First-principles data

We ran GGA-PBE on Hf1 La2 N2 S2 [P-6m2, #187] and found that its computed lowest direct band-gap energy E_dir is 0.219 eV. When IrCo2 intermetallic [P-3m1, #164] (at 20 gigapascals) is calculated with GGA-PBEsol (remark: not the ground state), the net spin moment is 0.98 μ_B/atom. When mercury copper bromide (HgCuBr2) [P-4m2, #115] is calculated with PBE+D4, the lowest ω_opt(Γ) (< 0 if imaginary) is -73.67 cm^-1. We ran MACE-MPA-0 (machine-learned potential) on magnesium mercury zinc oxide (MgHgZnO3) [P3m1, #156] and found that its E_form is -1.50 eV/atom. We ran PBE+D4 on HgMg2Te3 [P3m1] and found that its hole effective mass (harmonic mean over directions) is 0.163 m_0. In the lab, unstrained LaAlO3 (R-3c) shows a static permittivity of 24 (single crystal, 300 K, at 10 GHz). We ran DFT-LDA on rhombohedral perovskite lanthanum aluminate (ε_[1-100] = +1.6%, uniaxial) and found that its static k value is 25.3. When MgHgZnTe3 [P3m1] (-1.5% biaxial strain in the (0001) plane) is calculated with MACE-MPA-0 (machine-learned potential), the E_strained − E_unstrained is 3.669 meV per atom and the mean biaxial stress (tension positive) is -1.184 GPa. We ran PET-OMAD-S (machine-learned potential) on Ge1 Mg1 Se1 Te1 [P4/mmm, #123] (remark: without LO-TO splitting) and found that its maximum zone-center phonon frequency (no LO-TO splitting) is 253 cm^-1.